First-principles data

Task: estimate the HSE06 on r²SCAN+rVV10 geometries result for an unsupported (101) nanosheet comprising 4 cationic layers of orthorhombic Pca21-ZrO2 (P ∥ c, 3 H2O(ads) per face and 1 H⁺ transferred (+ face → − face) per 37 Å² cell) (remark: not checked against measurements; the bare film is only metastable; sensitive to the arrangement of H).
Answer: ionization energy shift with respect to the bare film (referenced to the bulk band edge, average of both faces) -0.59 eV

Q: What does r²SCAN+rVV10 give for an unsupported (101) nanosheet comprising 8 cationic layers of orthorhombic Pca21-Hf0.5Zr0.5O2 (polar along c, Hf and Zr ordered in alternate layers, after adsorption of 4 H2O on each face of the 37 Å² cell) (remark: not checked against measurements; the bare film is only metastable; it may have no barrier to the lower form; some molecules are loosely bound and turn easily; sensitive to the arrangement of H; only metastable)?
A: The ionization energy shift with respect to the bare film (referenced to the bulk band edge, average of both faces) is -1.13 eV.